DFT results

Task: estimate the PET-MAD-S 1.6+D3(BJ) (machine-learned potential) result for ScAl3B2N6 (space group P1).
Answer: formation energy -1.4 eV per atom

Q: What does LDA give for Zr2NbN3 (space group P-6m2) (remark: doubtful: it includes the strain energy of another functional's geometry)?
A: The formation energy is -1.7 eV per atom.

Task: estimate the HSE06 result for a sheet of Ge2MoCrTe6 (+1% uniaxial strain in its plane, at right angles to a shortest lattice vector).
Answer: net magnetic moment 0.6 μB per atom

Q: What does PBEsol give for Sn2HfTiO6 (space group Amm2) (-1.2% uniaxial strain along [001])?
A: The lattice constant a is 7.844 Å, the lattice constant b is 5.749 Å, the lattice constant c is 5.856 Å, the density is 7.039 g/cm³, the mean distance to the nearest neighbour is 1.969 Å and the shortest distance from O to its first shell of neighbours is 1.829 Å.

Task: estimate the PBE+D3(BJ) result for Sn2SSe3 (space group P-3m1) (+1% biaxial strain in the (0001) plane).
Answer: mean electron effective mass 0.28 electron masses

Q: What does PET-MAD-S 1.6 (machine-learned potential) give for Zn2SnGeN4 (space group Pc) (+0.75% uniaxial strain along [001])?
A: The volume is 12 Å³ per atom.

Task: estimate the SCAN result for hcp Mg (space group P63/mmc) (at 4 GPa).
Answer: density of states within about 0.2 eV of the Fermi level 0.364 states/eV per atom

Q: What does Stillinger-Weber (force field) give for Cd2HgSeTe2 (space group I-4m2) (remark: without LO-TO splitting)?
A: The highest zone-center phonon frequency is 239 cm⁻¹.

Task: estimate the SevenNet-l3i5 (machine-learned potential) result for NaLaRu2O6 (space group P4/mmm).
Answer: shear modulus (Hill average) 45.36 GPa, Young's modulus (Hill average) 124.9 GPa, elastic constant C11 270.4 GPa, elastic constant C12 93.72 GPa, elastic constant C13 135.7 GPa and elastic constant C33 248.0 GPa

Q: What does PBE+U give for HfZr2GeO8 (space group Imm2)?
A: The mean electron effective mass is 0.63 electron masses.

Task: estimate the LDA result for As2AlB3N6 (space group P3m1) (remark: doubtful: it includes the strain energy of another functional's geometry).
Answer: formation energy -0.4 eV per atom

Q: What does PW91 give for cubic Ti2C (+1.6% biaxial strain in the (110) plane)?
A: The density of states within about 0.4 eV of the Fermi level is 0.543 states/eV per atom.